Calculations on interstitial carbon impurity at the Σ17 asymmetric grain boundary (1 -5 5)/(-7 -1 1) in body-centred cubic molybdenum, misorientation angle 61.9° (site at rank 14 of 64 in descending stability according to a machine-learned interatomic potential, solute atoms per area 0.71 nm⁻²) with r2SCAN yield a shortest carbon-molybdenum distance of 2.01 angstrom, a Bader charge of the C solute of -1.58 e and a volume of the Voronoi polyhedron around the C solute of 9.6 Å3. With CCSD(T)//PBE0-D3(BJ), we obtain for the gas-phase reaction CH3CH2CH2N(CH3)CH3 → CH3N(CH2)CH3 + C2H5 (remark: not checked against measurements) a ΔrH(298 K) of 334.7 kJ mol⁻¹. With PBEsol + non-self-consistent spin-orbit coupling on rescaled r²SCAN geometries, we obtain for a freestanding 0.49 nm (11-20) film of hexagonal MoP [P-6m2] (conduction along [1-100] at 300 K, 3 atomic planes thick) (remark: not checked against measurements) a ballistic conductance divided by width (Gb/W) of 2.30 G₀/nm, an area-specific ballistic conductance G_bal/A of 0.369 ×10¹⁵ S/m², a ratio of ballistic conductance per cross-sectional area to that of the bulk of 0.596 and a conductivity ratio σ/σ_bulk assuming equal, constant relaxation times of 0.346. With r²SCAN+rVV10, we obtain for a T-phase (P4mm) KNbO3 (001) layer between two grounded Al (001) contacts (16 cation planes thick, ending in NbO2 below and KO above, fcc Al strained to fit the film, abrupt single-domain model, polarized toward the top interface, at the interface that the polarization points toward) (remark: not checked against measurements; an electrode reconstructed) an O(film)–Al(electrode) contacts per unit interface area of 6.3 per nm², a minimum distance between O in the film and Al in the electrode of 1.77 angstrom, a ⟨d⟩ of O(film)–Al(electrode) contacts of 1.77 angstrom, a K(film)–Al(electrode) contacts per unit interface area of 31.7 per nm², a minimum distance between K in the film and Al in the electrode of 3.12 angstrom and a ⟨d⟩ of K(film)–Al(electrode) contacts of 3.41 angstrom.